Simulation summary

Ti4CrAlC2 in P-6m2 was studied in r2SCAN (remark: without LO-TO splitting), where its top zone-centre optical mode equals 637 cm⁻¹.